DFT results

According to r2SCAN, Li dissolved in AuAl2 (#225) (Δμ_i ≤ 0 and vacancy E_f ≥ 0 as the only bounds on the rich limits, no limits from other compounds) (remark: this method missed its lab check) has an Au-rich equilibrium activation enthalpy of diffusion via V_Al, with its most stable site as the zero of energy of 2.21 eV and an Al-rich equilibrium activation enthalpy of diffusion via V_Al, with its most stable site as the zero of energy of 2.94 eV.
At the RPBE on r2SCAN geometries level, W dissolved in Ru2Al3 (#139) (Δμ_i ≤ 0 and vacancy E_f ≥ 0 as the only bounds on the rich limits, no limits from other compounds) (remark: the same calculation in r2SCAN missed its lab check) shows a Ru-rich equilibrium activation enthalpy of diffusion via V_Al, with its most stable site as the zero of energy of 3.02 eV and an Al-rich equilibrium activation enthalpy of diffusion via V_Al, with its most stable site as the zero of energy of 4.42 eV.
At the optB86b-vdW on r2SCAN geometries level, Cr dissolved in PtAl2 (#225) (Δμ_i ≤ 0 and vacancy E_f ≥ 0 as the only bounds on the rich limits, no limits from other compounds) (remark: the same calculation in r2SCAN missed its lab check) shows a Pt-rich equilibrium activation enthalpy of diffusion via V_Al, with its most stable site as the zero of energy of 1.93 eV and an Al-rich equilibrium activation enthalpy of diffusion via V_Al, with its most stable site as the zero of energy of 3.67 eV.
At the optB86b-vdW on r2SCAN geometries level, Ag dissolved in RhAl (#221) (Δμ_i ≤ 0 and vacancy E_f ≥ 0 as the only bounds on the rich limits, no limits from other compounds) (remark: the same calculation in r2SCAN missed its lab check) shows a Rh-rich equilibrium activation enthalpy of diffusion via V_Al, with its most stable site as the zero of energy of 2.55 eV and an Al-rich equilibrium activation enthalpy of diffusion via V_Al, with its most stable site as the zero of energy of 5.30 eV.